- elementary step SiI<sub>3</sub>OH* + * → SiI<sub>3</sub>* + OH* on tetragonal WSi<sub>2</sub>(112) with Si termination: harmonic transition-state theory on r2SCAN+rVV10//rev-vdW-DF2 (remark: the same calculation in rev-vdW-DF2 missed its lab check on barriers; a lower path, on which other bonds change too, may exist; only an estimate, as no saddle converged; further bonds break past the saddle) log10 of the forward rate coefficient in s⁻¹ at 200 °C 7.6, log10 of the forward rate coefficient in s⁻¹ at 300 °C 8.4, log10 of the forward rate coefficient in s⁻¹ at 400 °C 9.0, 300 °C reverse rate constant per site at unit coverages, log10(k/s⁻¹) -4.4, log₁₀ of the surface reaction probability per collision from the gas phase at 300 °C -2.3
- reaction Mo(acac)* + H* → Mo* + Hacac* on Mo(321), Hacac: acetylacetone (enol), acac: acetylacetonate: harmonic transition-state theory on r2SCAN+rVV10//rev-vdW-DF2 (remark: the same calculation in rev-vdW-DF2 missed its lab check on barriers; a much lower path may exist; only an estimate, as no saddle converged) log10 of the forward rate constant in site⁻¹ s⁻¹ at 200 °C and unit coverages -17.7, log10 of the forward rate constant in site⁻¹ s⁻¹ at 300 °C and unit coverages -12.0, log10 of the forward rate constant in site⁻¹ s⁻¹ at 400 °C and unit coverages -8.1, 300 °C reverse rate constant per site at unit coverages, log10(k/s⁻¹) 1.3
- dissociation of adsorbed cyclo[CCCH<sub>2</sub>CH<sub>2</sub>CHCHCH<sub>2</sub>CH] into cyclo[CCCH<sub>2</sub>CH<sub>2</sub>CCHCH<sub>2</sub>CH]* and H* on Ru(0001): harmonic transition-state theory on RPBE//rev-vdW-DF2 log10 of the forward rate coefficient in s⁻¹ at 200 °C 10.3, log10 of the forward rate coefficient in s⁻¹ at 300 °C 10.9, log10 of the forward rate coefficient in s⁻¹ at 400 °C 11.2, 300 °C reverse rate constant per site at unit coverages, log10(k/s⁻¹) 8.9
- SiHCH<sub>3</sub>* dissociation to CH<sub>3</sub>* + SiH* on NiSi<sub>2</sub>(111)-Si: harmonic transition-state theory on rev-vdW-DF2 (remark: this method missed its lab check on barriers) log10 of the forward rate coefficient in s⁻¹ at 200 °C -1.0, log10 of the forward rate coefficient in s⁻¹ at 300 °C 1.4, log10 of the forward rate coefficient in s⁻¹ at 400 °C 3.0, 300 °C reverse rate constant per site at unit coverages, log10(k/s⁻¹) -0.6
- reaction RhCp(CO)2* + H* → Rh(CO)2* + CpH* on Rh(111) precovered with 12.7 H per nm², simulation cell of 1.57 nm² in the surface plane: harmonic transition-state theory on RPBE//rev-vdW-DF2 (remark: the barrier may be too high, as the path starts above the reactants' lowest state; no saddle was found on the path; may be too fast, as any rise to the separated fragments isn't counted) log10 of the forward rate constant in site⁻¹ s⁻¹ at 200 °C and unit coverages -6.2, log10 of the forward rate constant in site⁻¹ s⁻¹ at 300 °C and unit coverages -2.4, log10 of the forward rate constant in site⁻¹ s⁻¹ at 400 °C and unit coverages 0.3
- SiHN(CH<sub>3</sub>)<sub>2</sub>(ads) → SiN(CH<sub>3</sub>)<sub>2</sub>(ads) + H(ads) on Si-terminated Mo<sub>3</sub>Si(110): harmonic transition-state theory on RPBE//rev-vdW-DF2 log10 of the forward rate coefficient in s⁻¹ at 200 °C 10.1, log10 of the forward rate coefficient in s⁻¹ at 300 °C 10.7, log10 of the forward rate coefficient in s⁻¹ at 400 °C 11.2
- decomposition of surface-bound Co(NO) to Co* and NO* on Al/Co-terminated CoAl (110): harmonic transition-state theory on optB88-vdW//rev-vdW-DF2 (remark: the same calculation in rev-vdW-DF2 missed its lab check on barriers; the saddle has no imaginary mode on a rigid slab; an earlier saddle may be higher) log10 of the forward rate coefficient in s⁻¹ at 200 °C 9.1, log10 of the forward rate coefficient in s⁻¹ at 300 °C 9.6, log10 of the forward rate coefficient in s⁻¹ at 400 °C 10.0
- Ir(CO)<sub>3</sub>* + AlH<sub>3</sub>Cl* -> IrH(CO)<sub>3</sub>* + AlH<sub>2</sub>Cl* on Al/Ir-terminated IrAl (110): harmonic transition-state theory on rev-vdW-DF2 (remark: this method missed its lab check on barriers; a bond is so stretched that an adsorbate may be little more than its pieces) log10 of the forward rate constant in site⁻¹ s⁻¹ at 200 °C and unit coverages 4.8, log10 of the forward rate constant in site⁻¹ s⁻¹ at 300 °C and unit coverages 6.2, log10 of the forward rate constant in site⁻¹ s⁻¹ at 400 °C and unit coverages 7.2, 300 °C reverse rate constant per site at unit coverages, log10(k/s⁻¹) 5.1
- Al(CH<sub>3</sub>CH(CH<sub>3</sub>)O)I* → Al(CH<sub>3</sub>CH(CH<sub>3</sub>)O)* + I* on the Al-terminated γ-TiAl(110) surface: harmonic transition-state theory on r2SCAN+rVV10//rev-vdW-DF2 (remark: the same calculation in rev-vdW-DF2 missed its lab check on barriers; the slab's lower magnetic state isn't used) log10 of the forward rate coefficient in s⁻¹ at 200 °C 4.7, log10 of the forward rate coefficient in s⁻¹ at 300 °C 6.1, log10 of the forward rate coefficient in s⁻¹ at 400 °C 7.0, 300 °C reverse rate constant per site at unit coverages, log10(k/s⁻¹) 11.7
- the reaction SiHN(C(CH3)(NCH3))(CH3)* → Me-amd* + SiH* on Ir(111), Me-amd: N,N'-dimethylacetamidinate: harmonic transition-state theory on optB88-vdW//rev-vdW-DF2 (remark: the same calculation in rev-vdW-DF2 missed its lab check on barriers) log10 of the forward rate coefficient in s⁻¹ at 200 °C 10.9, log10 of the forward rate coefficient in s⁻¹ at 300 °C 11.3, log10 of the forward rate coefficient in s⁻¹ at 400 °C 11.6, 300 °C reverse rate constant per site at unit coverages, log10(k/s⁻¹) 8.0
- H<sub>2</sub>O* + O* → 2 OH* on the Ni(111) surface: harmonic transition-state theory on optB88-vdW//rev-vdW-DF2 (remark: the same calculation in rev-vdW-DF2 missed its lab check on barriers; a lower minimum lies just before the saddle) log10 of the forward rate constant in site⁻¹ s⁻¹ at 200 °C and unit coverages 8.9, log10 of the forward rate constant in site⁻¹ s⁻¹ at 300 °C and unit coverages 9.4, log10 of the forward rate constant in site⁻¹ s⁻¹ at 400 °C and unit coverages 9.8
- surface reaction Ta(NH<sub>3</sub>)I<sub>2</sub>* → TaI<sub>2</sub>* + NH<sub>3</sub>* on the N termination of ε-phase TaN(10-11): harmonic transition-state theory on optB88-vdW//rev-vdW-DF2 (remark: the same calculation in rev-vdW-DF2 missed its lab check on barriers) log10 of the forward rate coefficient in s⁻¹ at 200 °C 1.8, log10 of the forward rate coefficient in s⁻¹ at 300 °C 3.9, log10 of the forward rate coefficient in s⁻¹ at 400 °C 5.4, 300 °C reverse rate constant per site at unit coverages, log10(k/s⁻¹) 2.4
- reaction Ni(Cp)* → Ni(cyclo[CCHCHCHCH])* + H* on Al/Ni-terminated NiAl(110): harmonic transition-state theory on r2SCAN+rVV10//rev-vdW-DF2 (remark: the same calculation in rev-vdW-DF2 missed its lab check on barriers) log10 of the forward rate coefficient in s⁻¹ at 200 °C -6.2, log10 of the forward rate coefficient in s⁻¹ at 300 °C -2.9, log10 of the forward rate coefficient in s⁻¹ at 400 °C -0.6, 300 °C reverse rate constant per site at unit coverages, log10(k/s⁻¹) 5.8
- reaction Rh(acac)3* → Rh(acac)2* + acac* on Si-terminated MnP-type RhSi(011) (axes b < a < c), acac: acetylacetonate: harmonic transition-state theory on optB88-vdW//rev-vdW-DF2 (remark: the same calculation in rev-vdW-DF2 missed its lab check on barriers; the path may rise further; only an estimate, as no saddle converged) log10 of the forward rate coefficient in s⁻¹ at 200 °C 9.6, log10 of the forward rate coefficient in s⁻¹ at 300 °C 10.4, log10 of the forward rate coefficient in s⁻¹ at 400 °C 10.9, 300 °C reverse rate constant per site at unit coverages, log10(k/s⁻¹) -19.5, log₁₀ of the surface reaction probability per collision from the gas phase at 300 °C 0.0
- reaction TiCpN* → TiN* + (Cp)* on N/Ti-terminated TiN(100): harmonic transition-state theory on optB88-vdW//rev-vdW-DF2 (remark: the same calculation in rev-vdW-DF2 missed its lab check on barriers) log10 of the forward rate coefficient in s⁻¹ at 200 °C -3.0, log10 of the forward rate coefficient in s⁻¹ at 300 °C -0.2, log10 of the forward rate coefficient in s⁻¹ at 400 °C 1.8, 300 °C reverse rate constant per site at unit coverages, log10(k/s⁻¹) 11.5
- reaction Nb(CH3NCH2)(N(CH3)2)4* → Nb(N(CH3)2)4* + CH3NCH2* on Si-terminated NbSi2(10-12): harmonic transition-state theory on RPBE//rev-vdW-DF2 (remark: the barrier may be far too high, as the path may not begin at the reactant's lowest pose) log10 of the forward rate coefficient in s⁻¹ at 200 °C 4.1, log10 of the forward rate coefficient in s⁻¹ at 300 °C 5.7, log10 of the forward rate coefficient in s⁻¹ at 400 °C 6.8, 300 °C reverse rate constant per site at unit coverages, log10(k/s⁻¹) -4.5
- the reaction AlH3F* + TiF3* → TiHF3* + AlH2F* on Al-terminated Al3Ti(110): harmonic transition-state theory on r2SCAN+rVV10//rev-vdW-DF2 (remark: the same calculation in rev-vdW-DF2 missed its lab check on barriers; may include the slab's own magnetism) log10 of the forward rate constant in site⁻¹ s⁻¹ at 200 °C and unit coverages 8.5, log10 of the forward rate constant in site⁻¹ s⁻¹ at 300 °C and unit coverages 9.2, log10 of the forward rate constant in site⁻¹ s⁻¹ at 400 °C and unit coverages 9.7
- CH<sub>3</sub>C(CH<sub>2</sub>)NH* dissociation to CH<sub>3</sub>C(CH<sub>2</sub>)N* + H* on the NiSi(111) surface exposing both Ni and Si: harmonic transition-state theory on RPBE//rev-vdW-DF2 log10 of the forward rate coefficient in s⁻¹ at 200 °C -0.6, log10 of the forward rate coefficient in s⁻¹ at 300 °C 1.8, log10 of the forward rate coefficient in s⁻¹ at 400 °C 3.5, 300 °C reverse rate constant per site at unit coverages, log10(k/s⁻¹) 0.3
- reaction H2* + O* → OH* + H* on Si-terminated hexagonal MoSi2(10-11): harmonic transition-state theory on r2SCAN+rVV10//rev-vdW-DF2 (remark: the same calculation in rev-vdW-DF2 missed its lab check on barriers) log10 of the forward rate constant in site⁻¹ s⁻¹ at 200 °C and unit coverages 2.1, log10 of the forward rate constant in site⁻¹ s⁻¹ at 300 °C and unit coverages 3.3, log10 of the forward rate constant in site⁻¹ s⁻¹ at 400 °C and unit coverages 4.2, 300 °C reverse rate constant per site at unit coverages, log10(k/s⁻¹) 1.0
- reaction chd* → cyclo[CH2CHCHCHCHCH]* + H* on Si-terminated C49-TiSi2(021) (axes a < c < b), chd: 1,3-cyclohexadiene: harmonic transition-state theory on RPBE//rev-vdW-DF2 log10 of the forward rate coefficient in s⁻¹ at 200 °C 5.1, log10 of the forward rate coefficient in s⁻¹ at 300 °C 6.6, log10 of the forward rate coefficient in s⁻¹ at 400 °C 7.6, log₁₀ of the surface reaction probability per collision from the gas phase at 300 °C -12.0
- SiIN(CH<sub>3</sub>)<sub>2</sub>(ads) → SiN(CH<sub>3</sub>)<sub>2</sub>(ads) + I(ads) on HfSi(210) (Si termination, b < c < a setting): harmonic transition-state theory on r2SCAN+rVV10//rev-vdW-DF2 (remark: the same calculation in rev-vdW-DF2 missed its lab check on barriers; no saddle was found on the path) log10 of the forward rate coefficient in s⁻¹ at 200 °C 11.3, log10 of the forward rate coefficient in s⁻¹ at 300 °C 11.6, log10 of the forward rate coefficient in s⁻¹ at 400 °C 11.9, 300 °C reverse rate constant per site at unit coverages, log10(k/s⁻¹) 10.1
- reaction RuCp2* → Ru(cyclo[CCHCHCHCH])(Cp)* + H* on Al-terminated RuAl(100): harmonic transition-state theory on optB88-vdW//rev-vdW-DF2 (remark: the same calculation in rev-vdW-DF2 missed its lab check on barriers; the barrier may be too low, as DFT didn't follow the whole path) log10 of the forward rate coefficient in s⁻¹ at 200 °C 3.2, log10 of the forward rate coefficient in s⁻¹ at 300 °C 4.8, log10 of the forward rate coefficient in s⁻¹ at 400 °C 5.9, 300 °C reverse rate constant per site at unit coverages, log10(k/s⁻¹) -10.4, log₁₀ of the surface reaction probability per collision from the gas phase at 300 °C -5.9
- SiCl<sub>2</sub>N(CH<sub>3</sub>)<sub>2</sub>* dissociation to N(CH<sub>3</sub>)<sub>2</sub>* + SiCl<sub>2</sub>* on TaSi<sub>2</sub>(10-12)-Si: harmonic transition-state theory on optB88-vdW//rev-vdW-DF2 (remark: the same calculation in rev-vdW-DF2 missed its lab check on barriers; the barrier may be far too high, as the path may not begin at the reactant's lowest pose) log10 of the forward rate coefficient in s⁻¹ at 200 °C 4.1, log10 of the forward rate coefficient in s⁻¹ at 300 °C 5.7, log10 of the forward rate coefficient in s⁻¹ at 400 °C 6.9, 300 °C reverse rate constant per site at unit coverages, log10(k/s⁻¹) 7.7
- elementary step cyclo[CH(SiH<sub>2</sub>)CHCHCHCH]* → cyclo[CH(SiH)CHCHCHCH]* + H* over Si-terminated IrSi(011) (lattice parameters b < a < c): harmonic transition-state theory on optB88-vdW//rev-vdW-DF2 (remark: the same calculation in rev-vdW-DF2 missed its lab check on barriers) log10 of the forward rate coefficient in s⁻¹ at 200 °C 11.4, log10 of the forward rate coefficient in s⁻¹ at 300 °C 11.8, log10 of the forward rate coefficient in s⁻¹ at 400 °C 12.0, 300 °C reverse rate constant per site at unit coverages, log10(k/s⁻¹) 11.4
- the reaction SiH3N(C(CH3)(NCH(CH3)2))(CH(CH3)2)* → iPr-amd* + SiH3* on Co/Si-terminated CoSi(100), iPr-amd: N,N'-diisopropylacetamidinate: harmonic transition-state theory on rev-vdW-DF2 (remark: this method missed its lab check on barriers; a lower path, on which other bonds change too, may exist; it probably has a faster way to split) log10 of the forward rate coefficient in s⁻¹ at 200 °C -4.6, log10 of the forward rate coefficient in s⁻¹ at 300 °C -1.6, log10 of the forward rate coefficient in s⁻¹ at 400 °C 0.5, 300 °C reverse rate constant per site at unit coverages, log10(k/s⁻¹) -6.5, log₁₀ of the surface reaction probability per collision from the gas phase at 300 °C -0.3
- CH<sub>3</sub>C(CH<sub>2</sub>)CH<sub>3</sub>* dissociation to CH<sub>3</sub>C(CH<sub>2</sub>)CH<sub>2</sub>* and H* on the Mo/N termination of β-Mo<sub>2</sub>N(001): harmonic transition-state theory on r2SCAN+rVV10//rev-vdW-DF2 (remark: the same calculation in rev-vdW-DF2 missed its lab check on barriers) log10 of the forward rate coefficient in s⁻¹ at 200 °C 8.9, log10 of the forward rate coefficient in s⁻¹ at 300 °C 9.6, log10 of the forward rate coefficient in s⁻¹ at 400 °C 10.0, 300 °C reverse rate constant per site at unit coverages, log10(k/s⁻¹) 5.3, log₁₀ of the surface reaction probability per collision from the gas phase at 300 °C 0.0
- reaction Al(iPr-amd)(CH3)2* → Al(iPr-amd)(CH3)* + CH3* on Cu(111), iPr-amd: N,N'-diisopropylacetamidinate: harmonic transition-state theory on rev-vdW-DF2 (remark: this method missed its lab check on barriers) log10 of the forward rate coefficient in s⁻¹ at 200 °C 3.2, log10 of the forward rate coefficient in s⁻¹ at 300 °C 4.5, log10 of the forward rate coefficient in s⁻¹ at 400 °C 5.5, 300 °C reverse rate constant per site at unit coverages, log10(k/s⁻¹) 4.5, log₁₀ of the surface reaction probability per collision from the gas phase at 300 °C -6.1
- reaction Ni(dmap)2* + H* → Ni(dmap)* + Hdmap* on Ni-terminated δ-Ni2Si(100) (axes b < a < c), Hdmap: 1-dimethylamino-2-propanol, dmap: 1-dimethylamino-2-propoxide: harmonic transition-state theory on optB88-vdW//rev-vdW-DF2 (remark: the same calculation in rev-vdW-DF2 missed its lab check on barriers; a lower path, on which other bonds change too, may exist; only an estimate, as no saddle converged) log10 of the forward rate constant in site⁻¹ s⁻¹ at 200 °C and unit coverages 1.2, log10 of the forward rate constant in site⁻¹ s⁻¹ at 300 °C and unit coverages 3.4, log10 of the forward rate constant in site⁻¹ s⁻¹ at 400 °C and unit coverages 4.9, 300 °C reverse rate constant per site at unit coverages, log10(k/s⁻¹) -7.6
- elementary step *HCN → *CN + *H over Sc/Si-terminated ScSi(010) (lattice parameters ordered c < a < b): harmonic transition-state theory on optB88-vdW//rev-vdW-DF2 (remark: the same calculation in rev-vdW-DF2 missed its lab check on barriers; the program warned about an electronic state) log10 of the forward rate coefficient in s⁻¹ at 200 °C 8.2, log10 of the forward rate coefficient in s⁻¹ at 300 °C 9.1, log10 of the forward rate coefficient in s⁻¹ at 400 °C 9.8, 300 °C reverse rate constant per site at unit coverages, log10(k/s⁻¹) 2.1, log₁₀ of the surface reaction probability per collision from the gas phase at 300 °C 0.0